Computed values

Calculations on CuSc7S5 [Cmcm] with HSE06 yield a calculated band gap E_g of 0.0 eV.
Calculations on P2TeO6F2 [P-3] with GW (G0W0 from r2SCAN) yield a calculated band gap E_g of 6.2 eV.
With r2SCAN, we obtain for Y2RhSn4 [Amm2] a calculated band gap E_g of 0.0 eV.
With HSE06, we obtain for WMoO4 [Cmmm] a calculated band gap E_g of 0.2 eV.
Calculations on C15H11CrNO3 [P-1] with HSE06 yield a calculated band gap E_g of 3.8 eV.
With HSE06, we obtain for Ag2InTe3 [Cc] a calculated band gap E_g of 0.0 eV.
Calculations on LiGaGe [P6_3mc] with HSE06 yield a calculated band gap E_g of 0.1 eV.
Calculations on Mg4RuPtSi2 [P-6m2] with HSE06 yield a calculated band gap E_g of 0.0 eV.
With HSE06, we obtain for Cs3RbMg2Cl8 [P-3m1] a calculated band gap E_g of 6.3 eV.
With r2SCAN, we obtain for Sc6Mg2O [Fm-3m] a calculated band gap E_g of 0.0 eV.
With r2SCAN+rVV10, we obtain for K2ReBr5Cl [I4mm] a calculated band gap E_g of 1.6 eV.
Calculations on Cs2NaMoF6 [Fm-3m] with HSE06 yield a calculated band gap E_g of 4.5 eV.
Calculations on Na2PaNpTe4 [P2/m] with HSE06 yield a calculated band gap E_g of 0.0 eV.
Calculations on YNiAs [P6_3/mmc] with HSE06 yield a calculated band gap E_g of 0.0 eV.
Calculations on Rb3KCu2P2 [Pm] with HSE06 yield a calculated band gap E_g of 1.9 eV.
Calculations on PbZnInBr5 [C2/c] with r2SCAN+rVV10 yield a calculated band gap E_g of 3.2 eV.
Calculations on KP2TeO8 [P-3] with HSE06 yield a calculated band gap E_g of 1.1 eV.
Calculations on KTlBeBr4 [P21/m] with HSE06 yield a calculated band gap E_g of 5.2 eV.
Calculations on BeS [P42/mnm] with r2SCAN yield a calculated band gap E_g of 3.7 eV. Experimentally, BeS (F-43m) has a band gap of 5.5 eV.
With HSE06, we obtain for CuFe2O2(PO4)2 [P2_1/c] a calculated band gap E_g of 0.0 eV.
With r2SCAN, we obtain for LaFe5Ga7 [Imm2] a calculated band gap E_g of 0.0 eV.
Calculations on Ca3Ni8Zn [R3m] with r2SCAN yield a calculated band gap E_g of 0.0 eV.
Calculations on TiW [I4/mmm] with r2SCAN yield a calculated band gap E_g of 0.0 eV.
Calculations on KNaPtP2 [Cmcm] with HSE06 yield a calculated band gap E_g of 0.8 eV.